{"formula": "amorphous 4:1:1 indium-gallium-zinc oxide", "case": "O atom (bonded to 2 In and 1 Ga at 1.83 to 2.14 Å), defect-free, quenched sample 2", "xc": "r²SCAN with semicore states", "remark": "such values missed their lab check; a learned potential made the glass", "¹⁷O quadrupolar coupling constant C_Q [MHz]": 4.70}
{"formula": "gaseous Ru(allyl)I(CO)", "case": "name: (allyl)(carbonyl)iodoruthenium", "xc": "binary-encounter-Bethe (BEB) theory on Hartree-Fock orbitals with an ωB97M-V threshold", "remark": "not checked against measurements; Hartree-Fock's electronic state may differ from DFT's", "electron-impact ionisation rate coefficient for Maxwellian electrons at kT = 2 eV [m³/s]": 9.9e-16, "electron-impact ionisation rate coefficient for Maxwellian electrons at kT = 3 eV [m³/s]": 6.3e-15, "electron-impact ionisation rate coefficient for Maxwellian electrons at kT = 5 eV [m³/s]": 3.4e-14, "electron-impact ionisation rate coefficient for Maxwellian electrons at kT = 10 eV [m³/s]": 1.5e-13}
{"formula": "bare Cu(110)", "case": "reaction SiMe3(NMe2) → SiMe3* + NMe2* (SiMe3(NMe2) = (dimethylamino)trimethylsilane), 1.08 nm² cell, gas at 10 Pa", "xc": "transition-state theory on rev-vdW-DF2//r²SCAN+rVV10", "remark": "this method missed its lab check on sticking probabilities; a lower path may exist; the product can fall back, so it assumes a further step that takes 1 s; with estimated vibrations", "common logarithm of the net per-site reaction rate in s⁻¹ at 150 °C, competition from other reactions ignored": -8.6, "common logarithm of the net per-site reaction rate in s⁻¹ at 250 °C, competition from other reactions ignored": -8.1, "common logarithm of the net per-site reaction rate in s⁻¹ at 350 °C, competition from other reactions ignored": -9.2, "common logarithm of the net per-site reaction rate in s⁻¹ at 450 °C, competition from other reactions ignored": -10.0}
{"formula": "rutile SnO₂", "sg": "P4₂/mnm, no. 136", "case": "B interstitial", "xc": "DD-RSH-CAM", "r_min(B–O), charge state q = +3 [Å]": 1.49}
{"formula": "wurtzite GaN", "sg": "P63mc", "case": "Na on Ga's site, charge +1, spin 3/2, about C3v symmetry, nucleus: Ga with 4 N at 1.92 to 1.96 Å, 1.96 Å from the atom with the most spin, mean of 3 alike", "xc": "PBEsol on HSE06 geometries", "⁶⁹Ga nuclear quadrupole coupling eQV_zz/h [MHz]": 9.93, "spin-up minus spin-down electron count in the atom's Voronoi cell [electrons]": 0.001}
{"formula": "gaseous [ZnHEt]2", "xc": "PBE0-D3(BJ)", "dipole moment [D]": 0.04, "energy of the highest-lying occupied molecular orbital [eV]": -6.87, "theoretical ε_LUMO − ε_HOMO [eV]": 5.37, "zero point energy [kJ mol⁻¹]": 373.8, "entropy at 298 K and standard pressure [J/(mol K)]": 439, "harmonic frequency of the strongest IR band [1/cm]": 1096}
{"formula": "bare TiN(100) surface", "case": "dicarbonyl(methylcyclopentadienyl)(nitrosyl)molybdenum adsorbed on a full inhibitor layer of butanethiol (bound by BuSH → C4H9S* + ½ H2; 5.6 per nm²), less one molecule per cell,, 1.78 nm² cell", "xc": "transition-state theory on r²SCAN+rVV10", "remark": "not checked against measurements; the reference layer relaxed to a lower form; with estimated vibrations", "log10 of the rate coefficient for molecular desorption in s⁻¹ at 150 °C": 12.3}
{"formula": "loss of one H atom from adsorbed CH₃CHC(O)CHCCHCHCH to the Ru(0001) surface, leaving CH₃CHC(O)CHCCHCHC* and H*", "xc": "r²SCAN+rVV10//rev-vdW-DF2", "remark": "not checked against measurements", "reaction energy at infinite separation of the adsorbed species [eV]": -0.39}
{"formula": "atomic F adsorbed on bare tetragonal W2N(001), of the β-Mo2N type", "case": "coverage 0.68 per nm²", "xc": "r²SCAN+rVV10", "remark": "this method missed its lab check; the clean slab may have lower forms; the surface is metastable, as it has a lower form; a bond of the surface opens", "energy of adsorption, negative when adsorption is favorable [eV]": -5.49, "Ead referenced to 0.5 F₂ [eV]": -4.63}
{"formula": "gas-phase DEA pathway from Si(SiH₃)Cl to the fragment anion SiH₃⁻ and its neutral counterpart SiCl", "xc": "r²SCAN-D4//ωB97X-D3(BJ)", "remark": "not checked against measurements", "thermochemical reaction threshold ΔE(0 K) [eV]": 0.98}
{"formula": "amorphous In2O3", "case": "O atom (bonded to 4 In; 3.12 Å from the defect) at interstitial H (charge -1; as H on metal; nearest metals In at 1.8 Å, In at 2.0 Å, In at 2.5 Å, In at 3.3 Å and In at 3.7 Å)", "xc": "r2SCAN meta-GGA", "remark": "such values missed their lab check; a learned potential made the glass; usually not the lowest form at this charge", "¹⁷O quadrupolar coupling constant C_Q [MHz]": 2.39, "electric field gradient asymmetry parameter": 0.17}
{"formula": "Si–Si bond scission by OH⁻ in water for the silicon model cluster Si(SiH₃)F₂–SiH₃", "case": "3 further explicit waters, etchant at 1 mol/L, associative path", "xc": "ωB97M-V/SMD//B3LYP-D4", "remark": "this method missed its lab check", "effective activation Gibbs energy at 25 °C (maximum rise above the lowest preceding minimum, reactants included) [kJ mol⁻¹]": 43.4, "common logarithm of the transition-state theory (TST) rate per bond per second in 1 molar etchant at 25 °C": 5.2}
{"formula": "Mg-doped wurtzite ZnO with Mg on 66.7% of cation sites", "case": "(0001) film at +2% biaxial strain, one quasi-random Mg32Zn16O48 cell, uniform polarization reversal through the layered hexagonal structure", "xc": "DFT-LDA", "Ps along c (ΔP/2) [μC/cm²]": 67.5}
{"formula": "glassy Ga₂O₃", "case": "O atom (bonded to 3 Ga; 3.08 Å from the defect) at interstitial H (charge -1; as a hydroxyl; nearest metals Ga at 2.4 Å, Ga at 2.4 Å, Ga at 2.5 Å, Ga at 2.8 Å and Ga at 3.2 Å)", "xc": "HSE06 on r²SCAN geometries", "remark": "such values missed their lab check; a learned potential made the glass; metals trap two of the electrons, and in HSE06 such forms are almost never as stable as charge +1; includes a lasting rearrangement of the glass", "¹⁷O quadrupolar coupling constant C_Q [MHz]": 5.20}
{"formula": "stepped Rh(100) with a close-packed step and a single Rh adatom", "xc": "transition-state theory on PBEsol", "remark": "the same calculation in r2SCAN+rVV10 missed its lab check on barriers", "interlayer mass-transport rate per path, hopping mechanism, downward, at 25 °C [s⁻¹]": 7.1e-13, "interlayer mass-transport rate per path, hopping mechanism, downward, at 100 °C [s⁻¹]": 6.3e-08, "interlayer mass-transport rate per path, hopping mechanism, downward, at 250 °C [s⁻¹]": 0.028, "interlayer mass-transport rate per path, hopping mechanism, downward, at 400 °C [s⁻¹]": 37}
{"formula": "a-SiOCN (11 at.% H, Si₄₀O₄₀N₁₈C₁₀H₁₄ supercell)", "case": "reaction Si-N + H2 → Si-H + H-N of one molecule with one Si-N bond, at one 1.75 Å bond picked for a low product, with the attacked Si bonded to 2 O and 2 N, and the leaving N to 3 Si at angles of 125° and 126° to the bond", "xc": "r²SCAN on r²SCAN+rVV10 geometries", "remark": "the same calculation in r2SCAN+rVV10 missed its lab check on reaction energies; the glass is a bond-switching model", "net reaction energy E_rxn (reference: molecule in vacuum and empty glass matrix, negative values favorable) [eV]": -0.17}